DFT results

## In vacancy near the interface of Al2O3 on an In-terminated InP(001) surface, depth 3.5 Å into InP from interface 1 (top cation-terminated InP(001)/Al2O3 interface), bonded to 4 P
HSE06 results
remark: one site in one model; a metastable level; this method missed its lab check
vertical CTL from q = -2 to q = -3 with respect to the InP VBM: 1.54 eV
energy gained by relaxing the defect in charge state -3 from the geometry of charge state -2: 0.46 eV
vertical CTL from q = -3 to q = -2 with respect to the InP VBM: 0.81 eV
energy gained by relaxing the defect in charge state -2 from the geometry of charge state -3: 0.27 eV
ΔQ = (Σ mi ΔR_i²)^½ between charge states -2 and -3: 4.7 amu^½ Å